HSE06 on r²SCAN+rVV10 geometries gives a free-standing (110) film of 6 cation layers cut from tetragonal (P42/nmc) Hf0.5Zr0.5O2 (indexed on a 3.6 × 3.6 × 5.2 Å cell, Hf and Zr in alternate planes, with 2 HF taken up on each face per 26 Å² cell) (remark: not checked against measurements; the bare film is only metastable; it may have no barrier to the lower form; sensitive to the arrangement of H; only metastable) an ionization potential change ΔI compared with the bare slab (bulk valence band top to vacuum level, both faces averaged) of -0.60 eV.
r²SCAN+rVV10 gives a free-standing HfO2 slab (parent phase: polar orthorhombic Pca21, orientation: (011), cation layers: 8) (polar axis [001], F-substituted surfaces, 1 O per 37 Å² on each face exchanged for 2 F apiece) (remark: not checked against measurements; the bare film is only metastable; it may have no barrier to the lower form; only metastable) an ionization potential change ΔI compared with the bare slab (bulk valence band top to vacuum level, both faces averaged) of 1.85 eV.